When Mn3N2 (I4/mmm) is measured, a = 2.974, c = 12.126 Å (tetragonal). According to r2SCAN, η-Mn3N2 [I4/mmm] has an a-axis lattice constant of 2.955 Å and a unit-cell parameter c of 12.07 Å. At the r2SCAN level, Ag4CuIn [Amm2] shows an a-axis lattice constant of 4.691 Å, a unit cell dimension b of 2.976 Å, a unit-cell parameter c of 14.75 Å, a volumetric mass density of 9.832 g/cm^3, a mean nearest-neighbour distance of 2.788 Å and a minimum nearest-neighbour distance of 2.750 Å. At the r2SCAN level, NiGaF6 [R-3] shows an a-axis lattice constant of 4.910 Å, a unit-cell parameter c of 13.06 Å, a volumetric mass density of 4.427 g/cm^3, a mean nearest-neighbour distance of 1.892 Å and a minimum nearest-neighbour distance of 1.891 Å. At the HSE06+D3 level, Ge replacing S (Ge_S) (site 1 of 8) in AsS2 [P2_1] (sublattice concentration 1/16) shows an a-axis lattice constant of 7.167 Å, a unit cell dimension b of 10.32 Å, a unit-cell parameter c of 8.130 Å, a doped-site bond distance d_avg, averaged over the 2 nearest neighbours of 2.557 Å and a change in average atomic volume of 1.156 %.